DFT results

## aqueous-phase reaction between H₂O and Si(OH)₃(AsH₂) forming Si(OH)₄ and AsH₃, undissociated molecules at 1 mol/L in pure water, no explicit solvent
DLPNO-CCSD(T)/CBS//B3LYP-D4 plus ωB97M-V/SMD solvation results
remark: checked against only a few measurements
ΔG at 25 °C: -90.2 kJ mol⁻¹